Within ωB97M-V//ωB97X-D3(BJ), the gas-phase dissociative electron attachment e⁻ + Mo(C2H4)(CO) → Mo(C2H4)⁻ + CO (remark: not checked against measurements; a ground state's spin is unsure; spin-contaminated) is found to have a thermochemical threshold energy at 0 K of 0.53 eV.
Within RPBE ΔSCF on r2SCAN+rVV10 geometries, a C atom (bonded to O and 2 C, and to 2 W of the surface) of intact adsorbed acetylacetone (enol) on bare W(110) slab (adsorbed at a surface density of 0.88 × 10¹⁴ per cm²) (remark: its lab check passed, but had no case like this) is found to have a core-level C 1s binding energy (from the Fermi level, calibrated to one measured line) of 286.26 eV.
Within HSE, the Fᵢ–C_O pair in alpha-quartz SiO₂ (ground-state structure at each charge state q) (remark: not checked against measurements) is found to have a relaxation volume (charge +1, Fermi level at the valence band top) of 12.8 Å³, a relaxation volume (charge +1, Fermi level at the conduction band bottom) of 29.7 Å³, a slope of the formation energy with tensile biaxial strain in the (001) plane (charge +1, Fermi level at the valence band top) of -43 meV/%, a slope of the formation energy with tensile strain under uniaxial stress along [100] (charge +1, Fermi level at the valence band top, minimum over orientations) of -35 meV/% and a slope of the formation energy with tensile strain under uniaxial stress along [100] (charge +1, Fermi level at the valence band top, maximum over orientations) of -12 meV/%.
Within r²SCAN, a Zn atom (neighbours O at 1.98, 2.00, 2.04 and 2.05 Å; H at 2.03 Å; nearest metal Ga at 2.82 Å; 1.9 Å from the defect) at an O vacancy holding one H (charge 0; as H on metal; the missing O was bonded to 2 Ga and 1 Zn; nearest metals Zn at 1.9 Å, Ga at 1.9 Å, Ga at 2.3 Å, Zn at 3.3 Å and Ga at 3.3 Å) in gallium zinc oxide (amorphous, 1 Ga per 1 Zn) (remark: not checked against measurements; a learned potential made the glass; the isotropic part lacks core polarization; this form is never the stable one in HSE06) is found to have an isotropic ⁶⁷Zn hyperfine coupling of 8.3 MHz, a principal ⁶⁷Zn hyperfine value (smallest in size) of 7.0 MHz, a principal ⁶⁷Zn hyperfine value (middle in size) of 7.5 MHz and a principal ⁶⁷Zn hyperfine value (largest in size) of 10.3 MHz.
Within r²SCAN, Si at the Σ13 symmetric tilt grain boundary of bcc Mo with boundary plane (431) and tilt axis [-111] (1 solute atom per 1.01 nm²) (remark: only its sign was checked against measurements) is found to have a Rice-Wang change in the work of separation per solute atom (negative if embrittling) (solute at its most stable site on either fracture surface) of -0.77 eV and a change in the work of separation per area (solute at its most stable site on either fracture surface) of -0.12 J/m².
the reaction CpH* → (Cp)* + H* on N/Ti-terminated TiN(100) was studied in rev-vdW-DF2 (remark: this method missed its lab check), where its activation barrier from the adsorbed reactant equals 0.60 eV and its energy of the transition state relative to the gas-phase reactant equals -0.08 eV.
gaseous CoI3 (name: cobalt triiodide) was studied in ωB97X-D3(BJ), where its Hirshfeld charge on the Co atom equals 0.20 e, its Hirshfeld charge on each I atom equals -0.07 e, its Hirshfeld spin population on the Co atom equals 2.73 and its Hirshfeld spin population on each I atom equals 0.42.
A Ga atom (neighbours O at 1.78, 1.84, 1.87 and 1.89 Å; nearest metal In at 2.81 Å) in non-crystalline InGaZnO₄ formed by cooling at 270 kelvin per picosecond (defect-free, melt-quenched sample 1) was studied in r2SCAN ΔSCF (remark: not checked against measurements; a learned potential made the glass), where its core-level Ga 2p binding-energy shift (relative to its element's mean in the defect-free film) equals 0.17 eV.
the reaction Ru(CH3)Cp(CO)2* + O* → Ru(CH3)(CO)2* + cyclo[CH(O)CHCHCHCH]* on Ru(0001) was studied in r2SCAN+rVV10//rev-vdW-DF2 (remark: the same calculation in rev-vdW-DF2 missed its lab check; only an estimate, as no saddle converged), where its activation barrier from the separately adsorbed reactants equals 2.02 eV.
The removal of one surface atom as HfBr4(g) on rearranged form of bare monoclinic HfO2(001), after adsorbing 8.5 HBr per nm² (1.05 nm² cell) was studied in rev-vdW-DF2//r2SCAN+rVV10 (remark: not checked against measurements; a rebuilt layer, which a real surface needn't reach; an upper bound), where its removal energy (at the easiest site found, with any ligands taken from the surface) equals 1.65 eV.
Within RPBE on rescaled rev-vdW-DF2 geometries, one sulfur atom incorporated in delta-phase Ni₂Si at the silicon lattice site 0.6 Å below the (100) surface terminated by nickel (unit cell with b < a < c, S leaves the site during geometry optimization) (remark: the same calculation in rev-vdW-DF2 missed its lab check on pure metals; the clean slab may be magnetic) is found to have a substitution energy (S taken from gaseous H2S minus H2, Si returned to solid Si) of -0.11 eV.
Within ωB97X-D3(BJ), the metathesis reaction TaCl₅ + SiH₂Cl₂ → TaHCl₄ + SiHCl₃ in the gas phase is found to have an activation entropy at 298 K and 1 bar (from separated reactants, singlet path) of -174.3 J/(mol K) and a zero-point contribution to the activation enthalpy (from separated reactants, singlet path) of 4.7 kJ/mol.
Within GGA-PBEsol, Si substituting for Al at the coincidence interface of RuAl(110) with Si-terminated 3C-SiC(111) (one solute atom per 1.64 nm², matched at 13:20 surface cells, rotated by 16.1°, SiC strained by 0.8% and -1.3%) (remark: the same calculation in r2SCAN missed its lab check; an idealized interface, with no sites tried inside the SiC) is found to have a Rice-Wang change in the work of separation per solute atom (negative if embrittling) (solute on the RuAl fracture surface) of 0.13 eV.
a free-standing (111) film of 5 cation layers cut from monoclinic (P21/c) ZrO2 (with 1 × (O added as a peroxide) on each face per 49 Å² cell) was studied in PBEsol on r2SCAN+rVV10 geometries (remark: not checked against measurements), where its surface energy (mean of both faces, relative to the crystal and free O2 at 0 K) equals 1.3 J/m², its energy relative to the bulk monoclinic (P21/c) phase and free O2 at 0 K equals 410.8 meV per cation, its energy change from the bare film (per O added as a peroxide, taking up O2, negative if favorable) equals 0.152 eV and its magnitude of the difference between its faces' vacuum levels equals 0.00 eV.
Within r²SCAN, a carbon dangling bond (three silicon neighbors) with added hydrogen near the interface between SiO₂ and the polar faces of 4H-SiC (1.0 Å deep in 4H-SiC, interface 2, C-face (000-1) 4H-SiC/SiO₂) (remark: one site in one model; a lower structure may be missing; the same calculation in HSE06 missed its lab check) is found to have a binding energy (positive if bound) relative to interstitial H 7.0 Å into the 4H-SiC (Fermi level at the VBM of 4H-SiC) of 3.07 eV, a binding energy (positive if bound) relative to interstitial H 7.0 Å into the 4H-SiC (Fermi level at mid-gap of 4H-SiC) of 4.37 eV and a binding energy (positive if bound) relative to interstitial H 7.0 Å into the 4H-SiC (Fermi level at the CBM of 4H-SiC) of 2.02 eV.
Within HSE06 + Boltzmann transport with a constant relaxation time, Pt2Sn3 (P63/mmc) (r2SCAN structure) (remark: the same calculation in r2SCAN missed its lab check on Hall coefficients for a constant mean free path; so anisotropic that a polycrystal's value can lie far from the mean) is found to have an ordinary weak-field Hall coefficient at 295 K (negative if electron-like) (field along a) of 1.95 ×10⁻¹⁰ m³/C, an ordinary weak-field Hall coefficient at 295 K (negative if electron-like) (field along c) of 1.65 ×10⁻¹⁰ m³/C and an ordinary weak-field Hall coefficient at 295 K (negative if electron-like) (averaged over directions) of 1.85 ×10⁻¹⁰ m³/C.
Within TASK, oxygen interstitial close to the amorphous HfO₂/amorphous In₃GaZn₂O₈ interface (1.0 Å into the amorphous HfO2 from interface 1, bonded to 1 In + 2 O at charge +2, bonded to 1 Hf + 1 In + 1 Zn at charge -2) (remark: one site in one model; the same calculation in HSE06 missed its lab check) is found to have an effective correlation energy U (charge +1) of 1.69 eV, an effective correlation energy U (charge 0) of 0.44 eV and an effective correlation energy U (charge -1) of -0.33 eV.
gaseous SiMe2(NH2) (name: amidodimethylsilicon) was studied in ωB97M-V//ωB97X-D3(BJ), where its root-mean-square radius of the orbital emptied by vertical ionization equals 1.8 Å.
interstitial H in amorphous In-Zn oxide (In:Zn = 1:5) (Fermi level at the conduction band minimum, against ½H2) was studied in HSE (remark: a learned potential made the glass; not checked against measurements; some of its traps are shallow in r2SCAN, and may ionise in a larger cell), where its standard deviation over sites of the formation energy (charge -1) equals 0.40 eV.
the 180-degree domain wall on (10-10) in R3c-phase LiNbO₃ (ferroelectric X wall, ε1 = ε2 = -1% (axis 3 polar)) was studied in r²SCAN (remark: not checked against measurements), where its wall energy equals 203.1 mJ/m², its barrier for the whole wall to move one step equals 25.4 mJ/m² and its change in polarization across the wall equals 170.5 μC/cm².
Within HSE06 on r2SCAN geometries, an O atom (bonded to 2 In and 2 Zn at 1.94 to 2.24 Å) in amorphous In-Zn oxide (In:Zn = 1:2) (defect-free, quenched sample 1) (remark: such values missed their lab check; a learned potential made the glass) is found to have a quadrupole coupling C_Q of ¹⁷O of 1.44 MHz.
an isolated pair of neutral O and Sr atoms (lowest electronic state found, classical scattering by the repulsive part of the potential, by centre-of-mass energy) was studied in scalar-relativistic r2SCAN (remark: not checked against measurements), where its momentum-transfer cross section (at 100 eV) equals 2.61 Å², its momentum-transfer cross section (at 300 eV) equals 1.60 Å², its momentum-transfer cross section (at 1000 eV) equals 0.770 Å² and its momentum-transfer cross section (at 3000 eV) equals 0.341 Å².
Be on Al's site in α-Al2O3 (R-3c) (charge -1, atom: O with 3 Al at 1.78 to 1.87 Å, 2.5 Å from the defect) was studied in HSE06 ΔSCF on r2SCAN geometries (remark: such values missed their lab check), where its core-level O 1s binding-energy shift (relative to the perfect crystal) equals -1.29 eV.
the Li-rich antiphase boundary on (1 0 1) with displacement vector 1/2[1 -1 0] in L12 Al3Li was studied in GGA-PBEsol (remark: not checked against measurements), where its antiphase boundary energy (at the chemical potential of elemental Al) equals 0.135 J/m².